Calculated properties

Formula	Case	Theory	Remark	Result
bare Al(111)	surface Al atom (bonded to 9 Al, and to B of the adsorbate; level with the adsorbate-free surface's top heavy atom; one of 2 alike) beside the adsorbed product of the step BCl3 → BCl2* + Cl*, coverage 0.91 per nm²	r²SCAN ΔSCF on r²SCAN+rVV10 geometries	its lab check passed, but had no case like this; the product may have lower forms	Al 2p3/2 binding energy (referenced to the Fermi level, calibrated to one measured line) 72.39 eV; Al 2p3/2 chemical shift referenced to the substrate's own Al 2p3/2 line -0.26 eV; initial-state contribution to the Al 2p3/2 core-level shift relative to the substrate peak -0.30 eV; final-state contribution to the Al 2p3/2 core-level shift relative to the substrate peak 0.04 eV
(0001) surface of AlN with three fluorine atoms for every four outermost aluminum atoms	surface Al atom (bonded to 3 N; 1.9 Å below the adsorbate-free surface's top heavy atom) beside intact adsorbed ZnEt2, coverage = 1.00/nm2	r²SCAN ΔSCF on r²SCAN+rVV10 geometries	its lab check passed, but had no case like this; the slab has an unscreened polarization field; the slab's own field lowers the top's lines by roughly 0.55 eV against the substrate's; its calibration, in a metal, may not carry over; at best metastable, as a reacted form is lower; a bond of the surface opens	Al 2p3/2 core-level binding energy (CLBE, from the surface's pre-adsorption vacuum level, aligned to one measured peak) 80.75 eV
OH-terminated α-Al$_{2}$O$_{3}$(1$\bar{1}$02) with terminal and bridging OH densities of 4.1 and 4.1 nm⁻², respectively	surface Al atom (bonded to 5 O, and to C of the adsorbate; 1.4 Å below the adsorbate-free surface's top heavy atom) beside reacted AlMe3 (split into C2H6Al (on Al and O) and CH3 (on Al)), coverage = 0.82/nm2	PBEsol ΔSCF on r²SCAN+rVV10 geometries	its lab check passed, but had no case like this; its calibration, in a metal, may not carry over; other products may be lower	Al 2p3/2 core-level binding energy (CLBE, from the surface's pre-adsorption vacuum level, aligned to one measured peak) 78.43 eV